Computed values

crystal	system	functional	remark	result
the gas-phase protolysis Ta(NH2)3Cl2 + NH3 → Ta(NH2)4Cl + HCl	-	PBE0-D3(BJ)//ωB97X-D3(BJ)	the same calculation in ωB97M-V missed its lab check on activation energies; the saddle lies below the separated products	enthalpy barrier at 298 K with respect to the free reactants on the singlet potential energy surface 31.3 kJ mol⁻¹
exchange reaction Ni(CH₂CHCH₂)₂(g) + SiCl(CH₃)₃(g) → Ni(CH₂CHCH₂)Cl(g) + Si(CH₂CHCH₂)(CH₃)₃(g)	-	PW6B95-D3(BJ)//ωB97X-D3(BJ)	not checked against measurements	enthalpy barrier at 298 K with respect to the free reactants on the singlet potential energy surface 109.9 kJ mol⁻¹
gas-phase abstraction Ru(acac)3 + H → Ru(CH3C(O)CHC(CH2)O)(acac)2 + H2	acac: acetylacetonate	ωB97M-V//ωB97X-D3(BJ)	this method missed its lab check on activation energies	Δ‡H at 298 K (triplet PES, referenced to separated reactants) 28.9 kJ mol⁻¹
exchange reaction AlH(CH₃)₂(g) + BBr₃(g) → AlH(CH₃)Br(g) + BBr₂CH₃(g)	-	ωB97M-V//ωB97X-D3(BJ)	not checked against measurements	enthalpy barrier at 298 K with respect to the free reactants on the singlet potential energy surface 2.7 kJ mol⁻¹
gas-phase ligand substitution of MoF₅ with SiH₃N(CH₃)₂, giving Mo(N(CH₃)₂)F₄ and releasing SiH₃F	-	r²SCAN-D4//ωB97X-D3(BJ) (ωB97X-V for some structures)	not checked against measurements	activation enthalpy at 298 K relative to the separated reactants on the doublet surface -67.3 kJ mol⁻¹
homogeneous gas-phase protolytic reaction between BI₂CH₃ and HI producing BI₃ and CH₄	-	CCSD(T)//ωB97X-D3(BJ)	the same calculation in ωB97M-V missed its lab check on activation energies; its basis overbinds saddles with such heavy atoms, so the barrier is probably too low	enthalpy barrier at 298 K with respect to the free reactants on the singlet potential energy surface 109.5 kJ mol⁻¹
homogeneous gas-phase protolytic reaction between MoO₂Cl₂ and HBr producing MoO₂BrCl and HCl	-	PBE0-D3(BJ)//ωB97X-D3(BJ)	the same calculation in ωB97M-V missed its lab check on activation energies	enthalpy barrier at 298 K with respect to the free reactants on the singlet potential energy surface 39.2 kJ mol⁻¹
homogeneous gas-phase protolytic reaction between GeCl₄ and CH₃SH producing GeCl₃SCH₃ and HCl	-	ωB97M-V//ωB97X-D3(BJ)	this method missed its lab check on activation energies	enthalpy barrier at 298 K with respect to the free reactants on the singlet potential energy surface 98.2 kJ mol⁻¹
gas-phase abstraction Ni(Me-amd)2 + H → Ni(CH3NC(CH2)NCH3)(Me-amd) + H2	Me-amd: N,N'-dimethylacetamidinate	ωB97M-V//ωB97X-D3(BJ)	this method missed its lab check on activation energies	activation enthalpy at 298 K relative to the separated reactants on the doublet surface 31.7 kJ mol⁻¹
gas-phase addition MoO2(acac)2 + SiH2Cl2 → MoO(SiH2ClO)(acac)2Cl	acac: acetylacetonate	ωB97M-V//ωB97X-D3(BJ)	not checked against measurements; part of the path wasn't followed, so the barrier may be higher	enthalpy barrier at 298 K with respect to the free reactants on the singlet potential energy surface 47.4 kJ mol⁻¹
homogeneous gas-phase protolytic reaction between SiH(CH₃)₃ and CH₃CH₂OH producing Si(CH₃)₃(OCH₂CH₃) and H₂	-	r²SCAN-D4//ωB97X-D3(BJ)	the same calculation in ωB97M-V missed its lab check on activation energies	enthalpy barrier at 298 K with respect to the free reactants on the singlet potential energy surface 126.2 kJ mol⁻¹
exchange reaction SiH₂I₂(g) + SnCl₄(g) → SiHClI₂(g) + SnHCl₃(g)	-	CCSD(T)//ωB97X-D3(BJ)	not checked against measurements; its basis overbinds saddles with such heavy atoms, so the barrier is probably too low	enthalpy barrier at 298 K with respect to the free reactants on the singlet potential energy surface 123.5 kJ mol⁻¹
the gas-phase protolysis Ta(OH)2F3 + H2O → Ta(OH)3F2 + HF	-	PBE0-D3(BJ)//ωB97X-D3(BJ)	the same calculation in ωB97M-V missed its lab check on activation energies; the saddle lies below the separated products	enthalpy barrier at 298 K with respect to the free reactants on the singlet potential energy surface 17.3 kJ mol⁻¹
gas-phase abstraction Ni(Me-amd)2 + CH3 → Ni(CH3NC(CH3)NCH2)(Me-amd) + CH4	Me-amd: N,N'-dimethylacetamidinate	ωB97M-V//ωB97X-D3(BJ)	this method missed its lab check on activation energies	activation enthalpy at 298 K relative to the separated reactants on the doublet surface 31.8 kJ mol⁻¹
homogeneous gas-phase protolytic reaction between WOCl₄ and CH₃SH producing WO(CH₃S)Cl₃ and HCl	-	r²SCAN-D4//ωB97X-D3(BJ)	the same calculation in ωB97M-V missed its lab check on activation energies; the saddle lies below the separated products	enthalpy barrier at 298 K with respect to the free reactants on the singlet potential energy surface 3.3 kJ mol⁻¹
gas-phase reaction Hf(CH3O)(MeCp)2(CH3) + SiH3OSiOSiH3 → Hf(Si(CH3)(OSiH3)2)(CH3O)(MeCp)2	second reactant: a molecular model of a twofold Si, which is a silylene; surface modeled: silica	r²SCAN-D4//ωB97X-D3(BJ)	not checked against measurements	enthalpy barrier at 298 K with respect to the free reactants on the singlet potential energy surface -9.0 kJ mol⁻¹